Crystal & System & Method & Remark & Result \\
\hline
polar o-ZrO$_{2}$ (Pca21) with 12.5% Y on the cation sublattice, 3.12% compensating vacancies on the O sublattice and sequential dopant filling of neighboring cation planes normal to the a axis & mechanically free, Zr$_{28}$Y$_{4}$O$_{62}$ cell, monodomain, long axis as 1, polarization as 3, sign of P taken from the fluorite reference & DFT (PBEsol) & not checked against measurements; the polar phase is strongly distorted & elastic constant C44 64 GPa; elastic constant C55 59 GPa; elastic constant C66 83 GPa \\
gas-phase reaction W(O)HF3 → WOF2 + HF & - & transition-state theory on r²SCAN-D4//PBE0-D3(BJ) & not checked against measurements & log10 of the high-pressure rate constant in s⁻¹ (200 °C) -11.7; log10 of the high-pressure rate constant in s⁻¹ (300 °C) -7.2; log10 of the high-pressure rate constant in s⁻¹ (400 °C) -4.1 \\
clean Mo(110) & reaction [C2H5O]* + HfCl4 → Cl* + [C2H5O]HfCl3 at a full inhibitor layer of ethanol (bound by EtOH → C2H5O* + ½ H2; 5.9 per nm²), less one molecule per cell,, 1.54 nm² surface unit cell & optB88-vdW//r²SCAN+rVV10 & not checked against measurements; the reference layer relaxed to a lower form; the top may be a constrained point on the way into the layer & transition-state energy (relative to the separated reactants) 0.32 eV \\
a-In–Ga–Zn–O with cation ratio In:Ga:Zn = 5:1:6 & O atom (bonded to 2 In and 1 Ga; to 1 In, 1 Ga and 2 Zn without the defect; 3.30 Å from the defect) at an O vacancy (charge 0; the missing O was bonded to 1 In, 1 Ga and 2 Zn; nearest metals Ga at 1.5 Å, In at 2.0 Å, Zn at 2.1 Å, Zn at 2.8 Å and Zn at 2.9 Å) & DFT (r2SCAN) & such values missed their lab check; a learned potential made the glass & quadrupole coupling C_Q of ¹⁷O 5.85 MHz; field-gradient asymmetry η 0.16 \\
gaseous ZnClBr & name: bromochlorozinc & ωB97M-V//ωB97X-D3(BJ) & - & Zn 4s share of the extra electron's orbital in the relaxed anion 55 %; Br 4p share of the extra electron's orbital in the relaxed anion 14 %; Cl 3p share of the extra electron's orbital in the relaxed anion 11 %; share of the extra electron's orbital in the relaxed anion that lies outside the free atoms' occupied shells 16 %; root-mean-square radius of the extra electron's orbital in the relaxed anion 2.2 Å \\
atomic S adsorbed on amorphous HfO2 with 6.7 OH per nm² & coverage 0.84 per nm² & HSE06-D3//r²SCAN+rVV10 & not checked against measurements; one small patch, and a learned potential made the glass; a bond of the surface opens & adsorption energy (negative if bound) -2.22 eV \\
Si & C-Al pair ($\mathrm{C_{i}}$–$\mathrm{Al_{Si}}$), charge 0, C2v symmetry, local vibrational mode: the 2nd highest of 3, shared by the defect's C and Al & PBEsol at r²SCAN's lattice & - & harmonic wavenumber (64-site cell, one k-point) 724 cm-1 \\
gaseous V(OMe)3⁻ & quartet, anion of: trimethoxovanadium & ωB97X-D3(BJ) & - & V-O distance (center to ligand) 1.915 Å; O-V-O angle 119 degrees \\